DFT results

Formula & Symmetry & Case & Theory & Remark & ΔE_sub [eV] \\
\hline
Nb2CuAl3 & R-3m, #166 & substitutional lead impurity at the aluminum site, 1 in 12 & r²SCAN & doubtful & 2.73 \\
C54-TiSi2 & - & substitutional iridium impurity at the silicon site, 1 in 24 & HSE & - & 0.96 \\
PdF4 & I4_1md, #109 & substitutional gold impurity at the palladium site, 1 in 8 & HSE & - & 2.42 \\
α-Li2IrO3 & C2/m & Hf substituting for Ir, 1 in 6 & PET-OMat-S (machine-learned potential) & - & -8.31 \\
Sr2ScIr4Ge3 & P-4m2, #115 & substitutional indium impurity at the germanium site (4-fold site), 1 in 12 & r²SCAN+D3(BJ)-ATM & - & -0.19 \\
RhPdBi4 & P4/mmm, #123 & substitutional cadmium impurity at the bismuth site, 1 in 16 & BEEF-vdW & doubtful: it includes the strain energy of another functional's geometry & 0.32 \\
rock salt NbC & Fm-3m, #225 & substitutional antimony impurity at the niobium site, 1 in 16 & MACE-MPA-0 (machine-learned potential) & - & 5.66 \\
Ni6CuIn5 & P-6m2, #187 & substitutional cobalt impurity at the nickel site, 1 in 18 & PET-OMat-S (machine-learned potential) & - & 0.53 \\
D022 VAl3 & I4/mmm & Ag substituting for V, 1 in 9 & GGA-PBEsol & - & 1.81 \\
Y2ScIn3Se6 & C2/m, #12 & substitutional thallium impurity at the indium site (site 2 of 2), 1 in 12 & GGA-PBEsol & - & -0.30 \\
monoclinic ZnWO4 & - & substitutional iron impurity at the zinc site, 1 in 4 & DFT-LDA & doubtful: it includes the strain energy of another functional's geometry & 1.58 \\
xifengite (Fe5Si3) & - & substitutional iridium impurity at the iron site (8-fold site), 1 in 20 & MACE-MPA-0 (machine-learned potential) & - & 0.41 \\
TiPt2S5Se & P3m1 & As substituting for Se, 1 in 4 & rev-vdW-DF2 & doubtful: it includes the strain energy of another functional's geometry & 1.46 \\
Ca3Pt8In & Cm, #8 & substitutional scandium impurity at the calcium site (next to 4 Ca and 12 Pt), 1 in 9 & PET-OMat-S (machine-learned potential) & - & 0.23 \\
MnFeCo3Ni3 & Pmmm, #47 & substitutional magnesium impurity at the manganese site, 1 in 4 & GGA-PBEsol & - & 0.47 \\
Sr4GeTeI2 & P2/m, #10 & substitutional arsenic impurity at the germanium site, 1 in 4 & rev-vdW-DF2 & doubtful: it includes the strain energy of another functional's geometry & -1.44 \\